{"formula": "Mg substitution for Cu at the (112)[11̄0] symmetric tilt GB in CuAl₂ (θ phase)", "case": "one solute per 0.83 nm² of boundary area", "xc": "RPBE", "remark": "not checked against measurements; the fracture surfaces are metastable", "Rice-Wang change in the work of separation per solute atom (negative if embrittling) (solute left where the cleavage finds it) [eV]": -0.37}
{"formula": "oxygen at the Σ19 (116)[11̄0] symmetric tilt boundary of body-centered cubic W", "case": "one solute per 0.62 nm² of boundary area", "xc": "RPBE", "remark": "only its sign in r2SCAN was checked against measurements", "Rice-Wang change in the work of separation per solute atom (negative if embrittling) (solute at its most stable site on either fracture surface) [eV]": -1.88}